Calculated properties

## fluorinated (111) surface of cubic bixbyite In₂O₃, 3.4 F atoms/nm², ligand transfer F* + Hhfac → hfac* + HF, which hands hfac to a top In atom (originally bonded to 3 O and 3 F), 1.78 nm² cell
r²SCAN+rVV10 results
remark: the ligand ends on another atom
ΔE_ZPE for the reaction, from isolated reactants to isolated products: -0.10 eV

## (100) silicon with a 2×1 dimer reconstruction and every dimer atom singly H-terminated, etch step (*Si)2(*SiH)SiH + I(g) → (*Si)2(*SiH)Si• + HI(g) (I• taking H), 1.18 nm² cell
r²SCAN+rVV10 results
remark: without the halogen atom's spin-orbit coupling
ZPE(separated products) − ZPE(separated reactants): -0.07 eV

## otherwise clean Si(001)-2×1, with one C atom just under the site, reaction H* + H* → H2(g) (recombinative desorption) at neighbouring atoms of two dimers in one row (Si-H and Si-H), 2.36 nm² cell
r²SCAN+rVV10 results
remark: a bare dimer is flat rather than buckled in some state; a state with two lone dangling bonds may have a lower, spin-polarized form
difference in zero-point energy between the separated products and the reactant state (products minus reactant): -0.17 eV

## Si0.5Ge0.5(100)-(2×1), with one H on each dimer atom, etch step (*Si)2(*SiH)GeH + F2(g) → (*Si)(*SiH)GeHF + *SiF (F2 breaking the Ge-Si back bond), at a site where one Ge atom starts bonded to H at 1.54, Si at 2.40, Si at 2.41, Si at 2.44 Å, 1.22 nm² cell
r²SCAN+rVV10 results
remark: one random arrangement of the alloy
zero-point vibrational energy correction to the reaction energy, separated reactants to product: 0.06 eV

## Co(0001) with its terrace covered by 4.8 Cl per nm², etch step *CoCl2 + *Cl → CoCl3(g) (the Co is an adatom, and takes Cl from the terrace), 0.84 nm² cell
r²SCAN+rVV10 results
remark: the open-shell product is less sure
ZPE correction to the reaction energy toward the non-interacting products: -0.02 eV

## (111)-oriented aluminum with a clean surface, etch step Cl2(g) → 2 Cl (each on 1 Al) (Cl2 breaking its Cl-Cl bond), 1.10 nm² cell
r²SCAN+rVV10 results
zero-point vibrational energy correction to the reaction energy, separated reactants to product: 0.02 eV

## silanol-terminated SiO₂(101) in the α-cristobalite structure, αOH = 4.9 OH/nm² (single silanols only), reaction O-Hf(NEtMe)3* + N2H4 → O-Hf(NEtMe)2(NHNH2)* + HNEtMe (co-reactant's ligand exchange; following O-H* + Hf(NEtMe)4 → O-Hf(NEtMe)3* + HNEtMe; the grafted Hf is bonded to one O and one OH of the surface), 1.63 nm² cell
r²SCAN+rVV10 results
remark: other bonds change too
change in zero-point energy from the separated reactants to the separated products: 0.09 eV

## hydrogenated amorphous silicon nitride (SiN:H) with 20% H (modelled as Si44N62H26), reaction Si-N + NH3 → Si-NH2 + H-N of one molecule with one Si-N bond, at one 1.71 Å bond picked as typical, with the attacked Si bonded to 4 N, and the leaving N to 3 Si at angles of 111° and 131° to the bond
r²SCAN+rVV10 results
remark: the glass is a bond-switching model; other bonds change too; the attacked bond doesn't fully break
ZPVE contribution to the reaction energy ΔEr (w.r.t. the gas-phase reactant and guest-free glass): 0.17 eV

## otherwise clean Si(001)-2×1, with one P atom just under the site, reaction SiH3* → SiH2* + H* (decomposition of an adsorbed fragment; the group's H moves to a surface Si atom that is three or more bonds from its site, and its Si atom bonds to a surface Si atom that is two bonds from its site) at the two atoms of one dimer (Si-SiH3 and Si-H), 2.36 nm² cell
r²SCAN+rVV10 results
remark: a bare dimer is flat rather than buckled in some state
zero-point vibrational energy (ZPVE) correction to the reaction energy: 0.02 eV

## Re(0001) with its terrace covered by 1.0 F per nm², etch step *Re + *F → ReF(g) (the Re is an adatom, and takes F from the terrace), 1.05 nm² cell
r²SCAN+rVV10 results
remark: the open-shell product is less sure
ZPE correction to the reaction energy toward the non-interacting products: -0.04 eV

## bare β-Si3N4(0001), reaction ZnEt2 → ZnEt* + Et* (dissociative adsorption), 1.50 nm² cell
r²SCAN+rVV10 results
zero-point correction to the reaction energy (from the separated reactants to the product): 0.08 eV

## fluorinated wurtzite ZnO(0001), with 5.6 bridging F per nm², etch step *ZnF + HCl(g) → *ZnF-Cl + H (on 1 F) (HCl splitting its H-Cl bond), at a site with one O that starts bonded to Zn at 1.94, Zn at 2.01, Zn at 2.04 and Zn at 2.05 Å, 1.08 nm² cell
r²SCAN+rVV10 results
remark: the polar slab has an unscreened field
change in zero-point energy from the separated reactants to the product: 0.12 eV